Calculated properties

Formula & Space group & System & experiment & Theory & Remark & Result \\
\hline
InGaSSe & Cm & Cl substituting for S, 1 in 9 & - & PBEsol+D3(BJ) & doubtful: it includes the strain energy of another functional's geometry & substitution energy -0.27 eV \\
WGeSi(010) slab & #8 & 6.9 Å thin film & - & r2SCAN & - & calculated band gap 0.00 eV \\
Sc2VN3 & P-3m1 & (10-10) surface, 10.5 Å film & - & RPBE & - & density of states within about 0.2 eV of the Fermi level 0.385 states/eV per atom \\
In$_{3}$P$_{2}$As(100) slab & #119 & 4.3 Å thin film & - & PBE & - & electron affinity 3.60 eV \\
zincblende tin carbide(110) slab & #216 & hydrogen-terminated film, 3.6 Å thick & - & r2SCAN & - & electron affinity 1.81 eV \\
HfZrGe$_{2}$O$_{8}$ & #82 & Bi$_{\mathrm{Ge}}$ center (site 1 of 2), 1 out of 4 & - & PBE & - & calculated widest gap near the Fermi level 2.256 eV; calculated gap between filled and empty levels 0.000 eV \\
In3Ga3Se4Te2 & - & sheet & - & PBEsol & - & hole mass (harmonic mean over directions) 0.256 m_e \\
Lu$_{2}$Si$_{3}$N$_{4}$O$_{3}$ & #113 & - & - & MACE-MPA-0 (machine-learned potential) & - & volume 11.6 Å³ per atom \\
Hf$_{2}$Au & - & slab model of the (001) surface, roughly 12 angstroms thick & - & PBEsol & - & density of states within about 0.2 eV of the Fermi level 1.391 states/eV per atom \\
CaIn2Si2 & P4mm & - & - & PET-OMat-S (machine-learned potential) & - & elastic constant C44 22.75 GPa; Poisson's ratio (Hill average) 0.275 \\
Ga$_{2}$AlNP$_{2}$(100) slab & #44 & 7.2 Å thin film & - & r2SCAN & - & electron affinity 4.48 eV \\
potassium trisulfide(100) slab & #36 & 10.7 Å thin film & - & revPBE & doubtful: it includes the strain energy of another functional's geometry & surface energy 0.17 J/m² \\
HfZrCN(110) slab & #123 & 6.9 Å thin film & - & PET-OMat-S (machine-learned potential) & - & surface energy 1.38 J/m² \\
Zn$_{3}$CdCl$_{8}$ & #166 & - & - & GLLB-SC & - & mean electron mass 0.43 electron masses \\
InGaN2 & Cm & - & - & PBE & - & shortest distance between two atoms 1.945 Å \\
Fe$_{3}$Co(010) slab & #65 & 4.0 Å thin film & - & PBE & - & work function 4.74 eV \\
CdZn$_{3}$O$_{4}$ & #6 & - & - & MACE-MPA-0 (machine-learned potential) & - & energy of formation -1.44 eV per atom \\
Zr8C3N5 & Cm & - & - & PBEsol & - & lattice constant a 10.79 Å; lattice constant b 3.254 Å; lattice constant c 11.25 Å \\
In$_{2}$AlP$_{3}$(11$\bar{2}$0) slab & #156 & 4.1 Å thin film & - & PBE & - & electron affinity 3.64 eV \\
4H-silicon carbide(10$\bar{1}$0) slab & #186 & hydrogen-terminated film, 5.3 Å thick & bulk SiC (cubic, F-43m): smallest direct gap 6.0 eV (300 K) & PBE0@PBE & - & calculated smallest direct gap 4.888 eV \\
LaYGeI$_{2}$ & #160 & two-dimensional crystal, layer count 1 & - & PBE+D3(BJ) & doubtful & ionization potential 4.79 eV \\
BaHfSbBi & #160 & - & - & PBE & - & energy of formation -0.62 eV per atom \\
Sn2Si6GeC7 & Imm2 & - & - & MACE-MPA-0 (machine-learned potential) & - & bulk modulus 136 GPa \\
CaSiTe$_{3}$ & #160 & two-dimensional crystal, layer count 1 & - & r2SCAN+rVV10 & doubtful: it includes the strain energy of another functional's geometry & energy of formation -0.41 eV per atom \\